Calculated properties

Q: What does ωB97X-D3(BJ) give for gaseous CH3CO⁻ (singlet, anion of: acetyl radical)?
A: The minimum C-H bond length is 1.098 Å, the longest C–H bond length is 1.106 Å, the C-C internuclear distance is 1.578 Å and the C-O bond distance is 1.233 Å.

Task: estimate the ωB97X-D3(BJ) result for gaseous CH2(SiMe3)2⁺ (doublet, cation of: bis(trimethylsilyl)methane).
Answer: minimum C-H bond length 1.098 Å, longest C–H bond length 1.106 Å, minimum C-Si bond length 1.848 Å and longest C–Si bond length 1.974 Å

Task: estimate the ωB97X-D3(BJ) result for gaseous tBuCOOH⁺ (doublet, cation of: pivalic acid).
Answer: minimum C-H bond length 1.098 Å, longest C–H bond length 1.105 Å, shortest bond distance r(C–C) 1.519 Å, maximum carbon-carbon bond distance 1.661 Å, minimum C-O bond length 1.198 Å and longest C–O bond length 1.295 Å

Q: What does ωB97X-D3(BJ) give for gaseous PhOMe⁺ (doublet, cation of: anisole)?
A: The minimum C-H bond length is 1.091 Å, the longest C–H bond length is 1.099 Å, the minimum C-O bond length is 1.299 Å, the longest C–O bond length is 1.452 Å, the shortest bond distance r(C–C) is 1.371 Å and the maximum carbon-carbon bond distance is 1.444 Å.